## AlMe2(OiPr) adsorbed on bare Ru(0001), coverage 0.99 per nm², intact
vdW-DF2 results
remark: at best metastable, as a reacted form is lower in r2SCAN+rVV10
minimum O-Ru distance between adsorbate O and surface Ru: 2.20 Å